Calculated properties

[r²SCAN+rVV10] amorphous Si3N4 with 4.3 NH2 and 4.3 NH per nm², reaction N-H* + Hf(NMe2)4 → N-Hf(NMe2)3* + HNMe2 (Hf(NMe2)4 = tetrakis(dimethylamido)hafnium) at a full inhibitor layer of pinacolborane (bound by HBpin + H* → BC6H12O2* + H2; 1.7 per nm²), less one molecule per cell,, 1.16 nm² cell (remark: one patch of a glass that a learned potential made; the slab has a lower form): shortest of the 4 reacting H–N distances at the transition state = 1.02 angstrom, reacting H-N distance at the transition state, longest of 4 = 3.67 angstrom, TS Hf···N distance, shorter reacting contact = 2.40 angstrom, TS Hf···N distance, longer reacting contact = 2.45 angstrom
[r²SCAN+rVV10] amorphous HfO₂ surface bearing 6.7 OH groups per nm², reaction [C4H10O3Si]H* + Hf(NMe2)4 → [C4H10O3Si]Hf(NMe2)3* + HNMe2 (Hf(NMe2)4 = tetrakis(dimethylamido)hafnium) at a full inhibitor layer of butyltrihydroxysilane (bound by Si(nBu)(OH)3 + OH* → SiC4H11O3* + H2O; 4.2 per nm²), cell footprint 1.19 nm² (remark: one patch of a glass that a learned potential made; the reference layer relaxed to a lower form): H–N distance of the forming or breaking bond in the activated complex = 1.06 angstrom, Hf–O distance of the forming or breaking bond in the activated complex = 3.29 angstrom, O–H distance of the forming or breaking bond in the activated complex = 1.64 angstrom, Hf–N distance of the forming or breaking bond in the activated complex = 2.23 angstrom
[r²SCAN+rVV10] hydroxylated monoclinic ZrO2(-111), with 4.5 bridging OH per nm², reaction O-H* + Zr(NMe2)4 → O-Zr(NMe2)3* + HNMe2 (Zr(NMe2)4 = tetrakis(dimethylamido)zirconium) at a full inhibitor layer of butanethiol (bound by BuSH + OH* → C4H9S* + H2O; 3.0 per nm²), less one molecule per cell,, 1.33 nm² cell (remark: an unconfirmed saddle; other bonds change too): H–N distance of the forming or breaking bond in the activated complex = 1.41 angstrom, Zr–O distance of the forming or breaking bond in the activated complex = 2.27 angstrom, O–H distance of the forming or breaking bond in the activated complex = 1.15 angstrom, Zr–N distance of the forming or breaking bond in the activated complex = 2.24 angstrom
[r²SCAN+rVV10] dried amorphous SiO2, with strained, exposed Si and 1.4 free OH per nm², reaction [C6H5N]H* + Hf(NMe2)4 → [C6H5N]Hf(NMe2)3* + HNMe2 (Hf(NMe2)4 = tetrakis(dimethylamido)hafnium) at a full inhibitor layer of aniline (bound by aniline → C6H6N* + H*; 1.4 per nm²), 1.45 nm² cell (remark: an unconfirmed saddle; one patch of a glass that a learned potential made; the slab has a lower form): TS H···N distance, shorter reacting contact = 1.02 angstrom, TS H···N distance, longer reacting contact = 2.24 angstrom, TS Hf···N distance, shorter reacting contact = 2.09 angstrom, TS Hf···N distance, longer reacting contact = 2.88 angstrom
[r²SCAN+rVV10] disordered RuO2 layer on Ru(0001), with 3.8 OH per nm² (a model of ruthenium's native oxide), reaction O-H* + Hf(NMe2)4 → O-Hf(NMe2)3* + HNMe2 (Hf(NMe2)4 = tetrakis(dimethylamido)hafnium) at a full inhibitor layer of acetylacetone (enol) (bound by Hacac + OH* → C5H7O2* + H2O; 2.5 per nm²), 1.57 nm² cell (remark: its electronic state is in doubt; one patch of a glass that a learned potential made): H–N distance of the forming or breaking bond in the activated complex = 1.55 angstrom, Hf–O distance of the forming or breaking bond in the activated complex = 4.10 angstrom, O–H distance of the forming or breaking bond in the activated complex = 1.10 angstrom, Hf–N distance of the forming or breaking bond in the activated complex = 2.22 angstrom
[r²SCAN+rVV10] clean Ru(0001) surface, reaction [C4H10O3Si]H* + Hf(NMe2)4 → [C4H10O3Si]Hf(NMe2)3* + HNMe2 (Hf(NMe2)4 = tetrakis(dimethylamido)hafnium) at a full inhibitor layer of butyltrihydroxysilane (bound by Si(nBu)(OH)3 → SiC4H11O3* + ½ H2; 5.1 per nm²), less one molecule per cell,, cell footprint 1.57 nm² (remark: the reference layer relaxed to a lower form): H–N distance of the forming or breaking bond in the activated complex = 1.14 angstrom, Hf–O distance of the forming or breaking bond in the activated complex = 3.16 angstrom, O–H distance of the forming or breaking bond in the activated complex = 1.37 angstrom, Hf–N distance of the forming or breaking bond in the activated complex = 2.20 angstrom
[r²SCAN+rVV10] hydroxylated (0001) face of hexagonal La₂O₃ at an areal OH density of 10.0 nm⁻², reaction O-H* + Hf(NMe2)4 → O-Hf(NMe2)3* + HNMe2 (Hf(NMe2)4 = tetrakis(dimethylamido)hafnium) at a full inhibitor layer of aniline (bound by aniline + OH* → C6H6N* + H2O; 3.3 per nm²), less one molecule per cell,, cell footprint 1.20 nm² (remark: the slab has a lower form; the surface has many forms, and lower ones may exist): H–N distance of the forming or breaking bond in the activated complex = 1.30 angstrom, Hf–O distance of the forming or breaking bond in the activated complex = 2.22 angstrom, O–H distance of the forming or breaking bond in the activated complex = 1.21 angstrom, Hf–N distance of the forming or breaking bond in the activated complex = 2.24 angstrom